When the reaction O-H* + RuCp2 → O-Ru(C5H5)* + CpH (RuCp2 = bis(cyclopentadienyl)ruthenium) on amorphous HfO₂ with 6.7 OH per 100 Å² of surface (1.19 nm² supercell, gas pressure 10 Pa) is calculated with transition-state theory on HSE06-D3(BJ)//r2SCAN+rVV10 (remark: r2SCAN+rVV10 missed its lab check on sticking probabilities; one patch of a glass that a learned potential made), the Arrhenius activation energy of the reaction from the adsorbed state at 250 °C is 2.37 eV, the common logarithm of the forward reaction rate coefficient (per second, from the adsorbed state) at 250 °C is -11.1, the log10 of the back-reaction rate constant in s⁻¹ at 250 °C is 6.9 and the log10 of the reaction probability per impingement at T = 250 °C is -16.5. We ran r2SCAN-D4//ωB97X-D3(BJ) on the gas-phase dissociative electron attachment e⁻ + PdI2 → PdI + I⁻ (remark: not checked against measurements) and found that its 0 K thermochemical threshold energy is -1.15 eV. When a free-standing 0.78 nm thick (001) film of MoSi2 [I4/mmm] (6 atomic layers, both faces Si-terminated and cut 1.29 Å above the next Mo layer, with 9.7 H atoms/nm² adsorbed in an ordered layer on the top face, 300 K, current along [110]) is calculated with r2SCAN meta-GGA (remark: not checked against measurements), the conductance per unit width in the ballistic limit is 5.77 G₀/nm, the Sharvin conductance per unit area is 0.572 ×10¹⁵ S/m², the ballistic conductance per unit area relative to bulk is 5.08 and the ratio of electrical conductivity to that of the bulk for a common constant relaxation time is 3.29. When Cuᵢ diffusion in tantalum (Ta) [P4₂/mnm, tetragonal] is calculated with r2SCAN meta-GGA (remark: this method missed its lab check), the highest saddle-point energy relative to the substitutional solute is 3.10 eV. When H₃PO₄-mediated Si–N bond cleavage in the Si(NH₂)₂F-N(SiH₃)₂ cluster model of SiN_x in water (microsolvated by 3 extra waters, 1 mol/L etchant, associative route) is calculated with ωB97M-V/SMD//B3LYP-D4 (remark: this method missed its lab check; probably overstates the barrier, as another protonated group would leave first; ωB97M-V's Si-N barriers are far below those from measured etch rates), the Gibbs free energy of activation ΔG‡ at 25 °C for the greatest climb from the reactants or any previously reached minimum is 46.4 kJ mol⁻¹ and the per-bond log10 TST rate (rate in s⁻¹) for 1 M etchant at T = 25 °C is 4.7. When 2H-MoSe2 (P63/mmc) with As on 1.56% of the Se sites (5.0×10²⁰ cm⁻³) (bulk layered crystal, periodic array of neutral dopants, at the undoped r2SCAN+rVV10 lattice, no spin-orbit coupling) is calculated with r2SCAN on r2SCAN+rVV10 geometries (remark: the same calculation in HSE06 missed its lab check; the sampled k-points may miss some valleys), the hole effective mass from the plasma frequency is 1.08 m_0 and the ωp (unscreened) is 0.803 eV. We ran a collision-limit estimate on CCSD(T)//PBE0-D3(BJ) with Lindemann falloff on the gas-phase reaction CH3CHO → CH3 + HCO (remark: not checked against measurements) and found that its upper-limit log10 k (k in s⁻¹) at 300 °C with 100 Pa of N₂ as bath gas is -15.6. When the 180° (100) wall between ferroelectric domains of Pca21 orthorhombic Hf₀.₅Zr₀.₅O₂ (with the tetragonal pattern reversed and the polar layers in register, cations ordered in planes that alternate along c, at +2% biaxial strain across the polar axis) is calculated with DFT (PBEsol) (remark: not checked against measurements), the areal energy density of the domain wall is 322.9 mJ/m², the collective domain-wall motion barrier (one step, O crossing the cation plane) is 26.9 mJ/m² and the change in polarisation across the wall, with O crossing the cation plane is 139.7 μC/cm². We ran r2SCAN+rVV10 on polar orthorhombic (Pca21) Hf₀.₅Zr₀.₅O₂ with Ti on 6.25% of the cation sites (ε = -2% (biaxial), (111) film, Hf₁₅Zr₁₅Ti₂O₆₄ SQS supercell, uniform P reversal along the tetragonal-mediated path) (remark: this method missed its lab check; real films switch at far lower fields) and found that its Ec,int from the path's maximum slope, forward direction is 11.2 MV/cm and its intrinsic coercive field from the maximum slope of the switching path, backward is 10.2 MV/cm. When (2,4-dimethylpentadienyl)(ethylcyclopentadienyl)ruthenium adsorbed on amorphous Si₃N₄ with surface densities of 4.3 NH₂ and 4.3 NH per nm² (1.16 nm² supercell, gas pressure 10 Pa) is calculated with transition-state theory on ωB97M-V//r2SCAN+rVV10 (remark: not checked against measurements; one patch of a glass that a learned potential made; the slab has a lower form), the log10 of the equilibrium fractional coverage of the molecular (non-dissociated) precursor state at 250 °C, ignoring its reactions is -4.5. When an In atom (with a share of the trapped electrons; neighbours O at 2.08, 2.20, 2.21 and 2.28 Å; nearest metal Zn at 2.98 Å; 2.12 Å from the defect) at an O vacancy (charge 0; the missing O was bonded to 4 In; nearest metals In at 2.0 Å, In at 2.1 Å, In at 2.3 Å, In at 2.4 Å and In at 3.5 Å) in non-crystalline In-Zn oxide of metal composition In:Zn = 5:1 is calculated with LAK on r2SCAN geometries (remark: such values missed their lab check, which had only other elements; a learned potential made the glass; it may ionize in a larger cell), the ¹¹⁵In NQCC (C_Q) is -157 MHz and the η (EFG) is 0.54. When [Zn(C₃H₅O₃)(H₂O)₅]⁺ in aqueous solution (octahedral, singlet, ligand bound by 1 carboxyl O, protonated at alcohol O; ligand, in any protonation state: L-lactate) is calculated with B3LYP-D4/C-PCM with 12 explicit outer waters, the ⟨r(Zn–O_carboxyl)⟩ is 2.050 Å, the average zinc–water bond length is 2.157 Å, the count of donated hydrogen bonds to outer-sphere water is 10 and the number of hydrogen bonds donated to the solute by outer-shell water molecules is 6. When the singly charged C₄H₈NO₄ cation in the aqueous phase (singlet, protonated at amine N and carboxyl O ×2; ligand, in any protonation state: iminodiacetate) is calculated with B3LYP-D4/C-PCM with no outer waters, the distance from the most positive H to its bonded O atom is 0.978 Å and the ZPE is 360.2 kJ mol⁻¹. We ran rev-vdW-DF2 on the elementary step CH₃CH* → CH₃C* + H* on the Si-terminated (210) surface of HfSi (cell with b < c < a) (remark: not checked against measurements) and found that its ΔEr (each adsorbed species calculated separately) is 0.40 eV. When the transition state of the gas-phase reaction Ru(C2H5)Cp(CO)2 + SiCl(OSiH3)3 → RuCpCl(CO)2 + Si(OSiH3)3(CH2CH3) (singlet path, step 2 of 2; second reactant: a molecular model of a chloride; surface modeled: silica) is calculated with ωB97X-D3(BJ), the scissile Ru–C bond distance is 2.85 Å, the Ru-C Mayer bond order (bond broken by the reaction) is 0.20, the scissile Si–Cl bond distance is 3.35 Å, the Si-Cl Mayer bond order (bond broken by the reaction) is 0.11, the Ru–Cl separation for the bond created by the reaction is 3.12 Å and the Mayer bond order (MBO) of the Ru–Cl bond created during the reaction is 0.23. We ran r2SCAN+rVV10 on a polar tetragonal (P4mm) BaTiO₃(001) slab between the (001) faces of two short-circuited platinum electrodes (17 cation planes thick, ending in BaO, at -2% biaxial strain, fcc Pt strained to fit the film, abrupt single-domain model, planes counted from the interface that the polarization points away from) (remark: not checked against measurements) and found that its LDOS at EF (cation plane 7) is 5.3e-07 per eV per cation, its LDOS at EF (cation plane 8) is 4.3e-06 per eV per cation, its LDOS at EF (cation plane 9) is 3.8e-08 per eV per cation, its LDOS at EF (cation plane 10) is 1.6e-06 per eV per cation, its LDOS at EF (cation plane 11) is 3.6e-08 per eV per cation and its LDOS at EF (cation plane 12) is 1.7e-05 per eV per cation.